Rh4LiGaGe2 (P4/mmm, no. 123) by HSE06 hybrid DFT → density of states within about 0.2 eV of the Fermi level 0.265 states/eV per atom
PdSe2 (P63/mmc) by optPBE-vdW → density of states within about 0.2 eV of the Fermi level 0.607 states/eV per atom, energy relative to the octahedral (1T) structure 247.5 meV/atom
TiTe2 (P63mc, no. 186) by MS-PBEl → density of states within about 0.2 eV of the Fermi level 0.428 states/eV per atom
Co3Si (P63/mmc, no. 194), +3% uniaxial strain along [1-100] by MN12-SX → density of states within about 0.2 eV of the Fermi level 0.368 states/eV per atom
La2CrCu3P4 (P-4m2, no. 115) by LDA+SOC (remark: doubtful) → density of states within about 0.2 eV of the Fermi level 0.513 states/eV per atom
Ag5Au2SnSb (Imm2) by DFT (PBEsol) → density of states within about 0.2 eV of the Fermi level 0.274 states/eV per atom
Nb5Mn3 (P4/mmm, no. 123) by r2SCAN meta-GGA → density of states within about 0.2 eV of the Fermi level 0.457 states/eV per atom
MnFe2 (Fmmm, no. 69) by DFT (PBEsol) → density of states within about 0.2 eV of the Fermi level 1.166 states/eV per atom, mean Fermi velocity 3.106 10⁵ m/s, spin polarisation near the Fermi level 44.08 %, largest spin moment on one atom 2.056 μB
ScRuZn5 (P4/mmm), -2.4% biaxial strain in the (001) plane by DFT (PBEsol) → density of states within about 0.2 eV of the Fermi level 0.614 states/eV per atom, energy relative to the unstrained cell 4.374 meV/atom, mean in-plane stress, positive in tension -1.652 GPa
Y3CoO (P4/mbm, no. 127) by HSE06 hybrid DFT → density of states within about 0.2 eV of the Fermi level 0.470 states/eV per atom
Ba3NaMg4 (P4/mmm, no. 123) by DFT (PBEsol) → density of states within about 0.2 eV of the Fermi level 0.863 states/eV per atom
Ir8Pt (I4/mmm, no. 139) by PBEsol+SOC → density of states within about 0.2 eV of the Fermi level 1.002 states/eV per atom